Formula  System  Method  Remark  Mean bond distance of the stretching bonds [angstrom]
amorphous SiO2 slab bearing 4.1 OH per square nanometer of surface  band of the O-H stretch of OH bonded to Hf (the higher in wavenumber of 2 such; one mode per cell) at the reacting site before the step O-H* + O-Hf(OH)3* → (O)2Hf(OH)2* + H2O (earlier: HfCl4 binds at O-H and loses Cl as HCl, then H2O replaces the grafted group's Cl with OH, releasing HCl (three times)), in-plane cell area of 1.5 nm²  PBEsol  one small patch, and a learned potential made the glass  0.963